Simulation summary

cubic perovskite CsHgF₃
functional: PBE0
net magnetization: 0.00 μ_B/atom

cubic WB (space group Fm-3m, cubic)
functional: r2SCAN
net magnetization: 0.00 μ_B/atom

rhombohedral Th₃GeO₄ (space group R-3m, rhombohedral)
functional: r2SCAN
formation energy: -3.28 eV/atom

rhombohedral Li₄Eu₃GeAs₂ (space group R-3m, rhombohedral)
functional: r2SCAN+rVV10
formation energy: -0.90 eV/atom

CsCoO2 (space group I41/amd)
functional: r2SCAN+U
density ρ: 4.97 g cm⁻³
energy above the convex hull of competing phases: 48 meV per atom

monoclinic ordered W₀.₅Mo₀.₅F₃ (space group P2₁/c, monoclinic)
functional: r2SCAN+U
net magnetization: 0.00 μ_B/atom

MgCoGe2 (space group Cmcm)
functional: r2SCAN
density ρ: 6.30 g cm⁻³
energy above the convex hull of competing phases: 63 meV per atom
atomisation energy per atom: 3.67 eV/atom
electronic DOS g(EF): 0.33 per eV per atom

tetragonal CaB₂O₄ (space group I-4, tetragonal)
functional: HSE06
calculated direct band gap: 8.76 eV

orthorhombic As₂O₃ (space group Fdd2, orthorhombic), gap: HSE06, wavelength: 589, thickness: 500
functional: r2SCAN+rVV10 with independent particles and HSE06's gap, at long wavelengths
zero-frequency IPA refractive index n(0): 1.83
long-wavelength birefringence in the independent-particle approximation: 0.102
expt.: As2O3 (claudetite, P21/c): size of the birefringence = 0.14 (greatest minus least index); As2O3 (phase not stated): refractive index = 1.755 (single crystal, at 589 nm)

fluorite TiO₂
functional: PBE
modulus of rigidity (G): 82 GPa
elastic modulus: 223 GPa
expt.: TiO2 (rutile, P42/mnm): shear modulus = 109.48 GPa (single crystal, 298 K, Hill average from single-crystal constants, Brillouin scattering), Young's modulus = 284.2 GPa (polycrystal, 298 K)

tetragonal KCuMnS₂ (space group I-4m2, tetragonal)
functional: r2SCAN linear response, Monte Carlo
Néel temperature from linear-response theory: 245 K

orthorhombic BaOs₂O₆ (space group Amm2, orthorhombic)
functional: r2SCAN
formation energy: -1.65 eV/atom